{"formula": "WSe2 on SnSe", "xc": "HSE06 with r2SCAN's spin-orbit shift", "computed band gap of SnSe [eV]": 1.51, "computed band gap of WSe₂ [eV]": 1.72}
{"formula": "LaOCl/ZrSe₃ bilayer", "xc": "HSE06 with r2SCAN's spin-orbit shift", "computed band gap of ZrSe₃ [eV]": 1.22, "computed band gap of LaOCl [eV]": 5.90}